Q: What does MACE-MPA-0 (machine-learned potential) give for B2 CaCd (Pm-3m)?
A: The longitudinal sound velocity v_l (polycrystalline) is 3.392 km s⁻¹, the polycrystalline transverse sound velocity is 2.003 km s⁻¹ and the Θ_D (elastic) is 216.0 K.

Task: estimate the PET-OMAD-S (machine-learned potential) result for cubic potassium hexafluorosilicate (Fm3̄m) (P = 9 GPa).
Answer: mean κ_lat (T = 300 K) 3.646 W m⁻¹ K⁻¹ and average κ_L at 300 K (isotopically pure) 3.664 W m⁻¹ K⁻¹

Q: What does SevenNet-0 (machine-learned potential) give for AlBaGeH (P3m1) (uniaxially strained by +0.8% along [0001])?
A: The total energy per atom referenced to zero strain is 0.143 meV/atom and the uniaxial tensile stress (negative in compression) is 0.253 GPa.

Task: estimate the PBE result for CsCl-type YMg (uniaxially strained by +2.4% along [110]).
Answer: average DOS within approximately ±0.2 eV of the Fermi level 1.234 states/eV per atom and average v_F 2.875 10⁵ m/s